Simulation summary

* rhombohedral ScAl₂B₂N₅ in #160: PBEsol lowest zone-center optical phonon frequency (negative if imaginary) -88.31 cm-1, ε∞ (isotropic average) 5.740, polarization-averaged long-wavelength refractive index 2.396, ne − no -0.095
* orthorhombic Ba₂AuSbTe₄ in #47: PET-OMAD-S (machine-learned potential) lowest zone-center optical phonon frequency (negative if imaginary) -88.90 cm-1
* tetragonal NaAgCl₂ in #123: PBEsol lowest zone-center optical phonon frequency (negative if imaginary) 52.32 cm-1, ε∞ (isotropic average) 3.999, polarization-averaged long-wavelength refractive index 2.000, ne − no 0.007
* rhombohedral ordered MgIn₀.₅Ga₁.₅O₄ in #166: MACE-MPA-0 (machine-learned potential) lowest zone-center optical phonon frequency (negative if imaginary) 100.7 cm-1
* Ga7PSb6 in R3m: PET-OMat-S (machine-learned potential) lowest zone-center optical phonon frequency (negative if imaginary) 26.29 cm-1
* hexagonal SnSSe in #186, -0.75% biaxial strain in the (0001) plane: PBE+D3 lowest zone-center optical phonon frequency (negative if imaginary) 22.79 cm-1
* zinc-blende AlSb, -3.6% biaxial strain in the (001) plane: PBE lowest zone-center optical phonon frequency (negative if imaginary) 314.8 cm-1
* monoclinic FeCd₁₃ in #12: PET-OMat-S (machine-learned potential) lowest zone-center optical phonon frequency (negative if imaginary) 30.05 cm-1
* trigonal ordered Ge₁.₅Si₁.₅N₄ in #143: PET-OMAD-S (machine-learned potential) lowest zone-center optical phonon frequency (negative if imaginary) 136.4 cm-1
* orthorhombic FeCoAu in #25: EAM (force field) lowest zone-center optical phonon frequency (negative if imaginary) 48.88 cm-1
* orthorhombic Cu₆GaSn in #25: PET-OMAD-S (machine-learned potential) lowest zone-center optical phonon frequency (negative if imaginary) 89.97 cm-1
* tetragonal KYMo₂O₆ in #123: MACE-MPA-0 (machine-learned potential) lowest zone-center optical phonon frequency (negative if imaginary) -135.6 cm-1
* Sc2GaN3 in P-3m1: PBE lowest zone-center optical phonon frequency (negative if imaginary) 108.9 cm-1, ε∞ (isotropic average) 9.707, polarization-averaged long-wavelength refractive index 3.116
* orthorhombic ZrAl₂ in #70: PBE lowest zone-center optical phonon frequency (negative if imaginary) -73.18 cm-1
* trigonal SnC₉Si₆ in #156: GFN1-xTB (tight binding) lowest zone-center optical phonon frequency (negative if imaginary) -73.20 cm-1
* AlB2-type MoB₂, -2% biaxial strain in the (0001) plane: PET-OMAD-S (machine-learned potential) lowest zone-center optical phonon frequency (negative if imaginary) 335.9 cm-1
* orthorhombic HfZrN in #65, +1% uniaxial strain along [010]: r2SCAN lowest zone-center optical phonon frequency (negative if imaginary) 24.58 cm-1
* Sb₂SeTe₂, 2D sheet, -1% biaxial strain in its plane: PET-OMat-S (machine-learned potential) lowest zone-center optical phonon frequency (negative if imaginary) 47.04 cm-1
* beta-MoGe₂ in #139, +1% biaxial strain in the (001) plane: PBE lowest zone-center optical phonon frequency (negative if imaginary) 175.3 cm-1
* rhombohedral La₂PbSnO₆ in #148: MACE-MPA-0 (machine-learned potential) lowest zone-center optical phonon frequency (negative if imaginary) 66.60 cm-1
* wurtzite Si₀.₅Ge₀.₅ in #186, -2.4% biaxial strain in the (0001) plane: PBE lowest zone-center optical phonon frequency (negative if imaginary) 69.99 cm-1
* Ba2ZrTaO6 in P4/mmm: PBEsol lowest zone-center optical phonon frequency (negative if imaginary) 93.18 cm-1
* tetragonal Hg₂ZnSe₃ in #119: Stillinger-Weber (force field) lowest zone-center optical phonon frequency (negative if imaginary) 52.80 cm-1
* O3-NaCoO₂, +3% uniaxial strain along [1-100]: PBEsol lowest zone-center optical phonon frequency (negative if imaginary) 193.1 cm-1
* hexagonal HfN in #194, +1.6% uniaxial strain along [0001], other dimensions held: PBE lowest zone-center optical phonon frequency (negative if imaginary) 128.8 cm-1
* monoclinic IrMnS₄ in #14: MACE-MPA-0 (machine-learned potential) lowest zone-center optical phonon frequency (negative if imaginary) 124.5 cm-1
* wurtzite InBi, on the lattice of InSb: PET-OMat-S (machine-learned potential) lowest zone-center optical phonon frequency (negative if imaginary) 14.44 cm-1
* orthorhombic Ti₂Nb₃C₂N₃ in #38: SevenNet-0 (machine-learned potential) lowest zone-center optical phonon frequency (negative if imaginary) 47.38 cm-1
* trigonal ordered Sn₀.₈Si₀.₂Se₂ in #164: optB88-vdW lowest zone-center optical phonon frequency (negative if imaginary) 15.74 cm-1
* dhcp Pd in #194, +1% biaxial strain in the (0001) plane: PBE lowest zone-center optical phonon frequency (negative if imaginary) 54.11 cm-1
* Mg3Sb2 in P-3m1, +1% biaxial strain in the (11-20) plane, other dimensions held: r2SCAN lowest zone-center optical phonon frequency (negative if imaginary) 75.09 cm-1
* TiCu in P-6m2, -1.6% biaxial strain in the (0001) plane: EAM (force field) (remark: doubtful: it relaxed to a cell whose proportions differ from the given one's by over 8%) lowest zone-center optical phonon frequency (negative if imaginary) 109.8 cm-1